Within band alignment (HSE06, as a correction to r2SCAN), the (-211) surface of PbNd6O4(PO4)4 [P-1] (against: InP) (remark: 4f levels left out) is found to have a barrier for holes from InP by HSE06 of 1.64 eV and a limiting barrier from InP by HSE06 at the most stable face of 1.64 eV.
Within band alignment (HSE06, as a correction to r2SCAN), the monoclinic Gd2MoO6(42-1) surface (remark: about 1.6 eV more on a face of like energy) is found to have a barrier for holes from InP by HSE06 of 1.48 eV.
Within band alignment (HSE06, as a correction to r2SCAN), the PbPr6O4(PO4)4(010) surface [P-1] (against: InP) (remark: about 1.6 eV less on a face of like energy; a learned potential puts a cut that couldn't be used 0.09 J/m² lower; 4f levels left out) is found to have a barrier for holes from InP by HSE06 of 2.89 eV.
Within band alignment (HSE06, as a correction to r2SCAN), the Ba2SrIrO6(010) surface [C2/m] (remark: about 1.9 eV less on a face of like energy) is found to have a barrier for holes from InP by HSE06 of 0.15 eV and a limiting barrier from InP by HSE06 at the most stable face of 0.15 eV.